crystal, symmetry, functional, formation energy per atom [eV per atom]
trigonal NaLiRuCl₆, "P3̄1c, trigonal", r2SCAN meta-GGA, -1.33
hexagonal ZnSn, "P6₃/mmc, hexagonal", r2SCAN meta-GGA, 0.11
Cr4Rh2Ir3, C2/m, r2SCAN meta-GGA, -0.18
monoclinic Cs₃La₂AcSe₆, "C2/m, monoclinic", r2SCAN+rVV10, -2.10
PdC10N2H10I2, C2/m, r2SCAN+rVV10, -0.05
tetragonal BaZn₂AlSn, "I4mm, tetragonal", r2SCAN meta-GGA, -0.37
monoclinic Ca₂NiZn₂, "C2/m, monoclinic", r2SCAN meta-GGA, -0.24
NaMgUBr6, P-31c, r2SCAN+U, -1.75
monoclinic RbZn(HSeO₃)₂Br, "P2/c, monoclinic", r2SCAN meta-GGA, -1.19
orthorhombic Ca₂LaAu, "Cmcm, orthorhombic", r2SCAN meta-GGA, -0.44
cubic ScIrCuSn, "F4̄3m, cubic", r2SCAN meta-GGA, -0.54
tetragonal ZnAu₂SnTe₄, "I4̄2m, tetragonal", r2SCAN+rVV10, -0.15